| Formula | Symmetry | Method | Bulk modulus [GPa] |
|---|---|---|---|
| C₈H₁₇BrN₂ | P2₁, No. 4 | r2SCAN+rVV10 | 13 |
| NbNi4P2 | P42/mnm | r²SCAN | 230 |
| La₂(CN₂)NCl | Cmmm, No. 65 | r²SCAN | 78 |
| Pb2CrF7 | P21/c | r2SCAN+U | 36 |